Within r2SCAN+rVV10, MFM-300(V(III)) (C16H8O10V2) is found to have a H–O nearest-neighbor distance of 0.96 angstrom, a H–C nearest-neighbor distance of 1.08 angstrom, a C–O nearest-neighbor distance of 1.26 angstrom, a nearest-neighbour C–C distance of 1.39 angstrom and a V–O nearest-neighbor distance of 1.98 angstrom.
Ni2AsSe3 (No. 164) was studied in r2SCAN+rVV10, where its Ni–Se nearest-neighbor distance equals 2.34 angstrom and its Ni–As nearest-neighbor distance equals 2.42 angstrom.
Cs2NaSbCl6 double perovskite was studied in r2SCAN+rVV10, where its Sb–Cl nearest-neighbor distance equals 2.64 angstrom, its Na–Cl nearest-neighbor distance equals 2.70 angstrom and its Cs–Cl nearest-neighbor distance equals 3.77 angstrom.
Within r2SCAN meta-GGA, ordered Cu3I0.5Br0.5O4 (No. 225) is found to have a Cu–O nearest-neighbor distance of 1.93 angstrom, an I–O nearest-neighbor distance of 2.26 angstrom and a Cu–Br nearest-neighbor distance of 3.27 angstrom.